compound & system & functional & remark & frozen-atom removal energy (to take neutral Br far away with every atom frozen) [eV] \\
\hline
(-111) surface of monoclinic HfO2, hydroxylated with 2.3 terminal and 2.3 bridging OH groups per nm², after exchange of OH for Br at 3.1 per nm² & recoil ejection of Br from the surface, kick along the outward normal to the Br atom, which has 2 Br-Hf bonds to the surface and lies 0.29 Å below the highest atom, 1.31 nm² cell at 0 K & RPBE on r²SCAN geometries & not checked against measurements & 4.45 \\